Computed values

We ran a mean-field microkinetic model on r²SCAN+rVV10//rev-vdW-DF2 (worse than guessing on published processes) on thermal ALD of Mo on Mo(111) from MoH2Cp2, then HCOOH (doses: 10 Pa for 2 s then 100 Pa for 10 s, with 5 s purges) (remark: this model missed its lab check; the precursor already loosens a ligand as it lands; the model has no sink for the precursor's carbon, so any that stays limits growth; saturation is unsure, as dense layers rebuild the surface; no growth of Mo, with solid MoO2 favoured; that may be false, as this functional puts deposition too far uphill) and found that its net Mo growth per cycle (200 °C) is 0.044 atoms/nm².
When thermal ALD of MoSi₂ on the Si-terminated (112) face of MoSi₂ in its tetragonal structure (MoF₆ pulse then Si₃H₈ pulse) (doses: 10 Pa for 2 s then 100 Pa for 10 s, with 5 s purges) is calculated with a mean-field microkinetic model on RPBE//rev-vdW-DF2 (worse than guessing on published processes) (remark: this model missed its lab check; some by-products' volatility is assumed; saturation is unsure, as dense layers rebuild the surface; no growth of MoSi2; that may be false, as this functional puts deposition too far uphill), the net Mo growth per cycle (200 °C) is 0.00 atoms/nm² and the net Si growth per cycle (200 °C) is 0.00 atoms/nm².